DFT results

At the r2SCAN meta-GGA level, monoclinic FrAgCu₂Se₂ (C2/m) (-1% biaxial strain in the (010) plane) shows a lowest zone-center optical phonon frequency (negative if imaginary) of 44.10 cm^-1, a mean clamped-ion dielectric constant of 4.833 and an isotropically averaged refractive index n(λ → ∞) of 2.199.

According to Stillinger-Weber (force field), rhombohedral Cd₃Zn₂Te₅ (R3m) (+3% uniaxial strain along [11-20]) has a lowest zone-center optical phonon frequency (negative if imaginary) of 28.87 cm^-1.

At the MACE-MPA-0 (machine-learned potential) level, orthorhombic Mg₂Ni₄AsP₃ (Amm2) (+3.6% shear strain between [100] and [001]) shows a lowest zone-center optical phonon frequency (negative if imaginary) of 38.13 cm^-1.

According to r2SCAN meta-GGA, C11b Zr₂Pd (+1.5% shear strain between [110] and [001]) has a lowest zone-center optical phonon frequency (negative if imaginary) of 113.7 cm^-1.

According to MACE-MPA-0 (machine-learned potential), triclinic Ba₄Zn₃HgAs₄ (P1) has a lowest zone-center optical phonon frequency (negative if imaginary) of 39.33 cm^-1.

At the GGA-PBEsol level, tetragonal SnGe₂SiSe₈ (P4̄) shows a lowest zone-center optical phonon frequency (negative if imaginary) of 32.82 cm^-1, a mean clamped-ion dielectric constant of 7.817 and an isotropically averaged refractive index n(λ → ∞) of 2.796.

Experimentally, unstrained CuAlS2 (chalcopyrite, I-42d) has a refractive index of 2.4. According to r2SCAN meta-GGA, hexagonal copper aluminium disulphide (CuAlS₂) (P6₃/mmc) (-1.2% uniaxial strain along [11-20]) has a lowest zone-center optical phonon frequency (negative if imaginary) of 25.91 cm^-1, a mean clamped-ion dielectric constant of 6.308 and an isotropically averaged refractive index n(λ → ∞) of 2.512.

According to rigid-ion Morse (force field), Mg4SnSiO8 (F-43m) has a lowest zone-center optical phonon frequency (negative if imaginary) of 150.0 cm^-1.